BaCaCdAs2 (No. 36) by PET-MAD-S 1.6 (machine-learned potential) -> shear modulus (Hill average) 28.60 GPa, Young's modulus (Hill average) 70.29 GPa, Poisson's ratio (Hill average) 0.229, longitudinal speed of sound in a polycrystal 3.976 km/s, transverse speed of sound in a polycrystal 2.357 km/s, elastic Debye temperature 254.8 K